formula; symmetry; case; theory; wavenumber of the lowest-lying optical phonon at the Brillouin zone centre (negative if imaginary) [cm⁻¹]
In5P2As2Sb; Cm; +1.6% uniaxial strain along [100], other dimensions held; PET-OMAD-S (machine-learned potential); 41.39
LaNbS4; P2/c; -; HSE; 67.92
PbCd4Se5; I-4; -; PET-OMAD-S (machine-learned potential); 30.68
PdPtIn2; Fm-3m; -; GGA-PBEsol; 83.31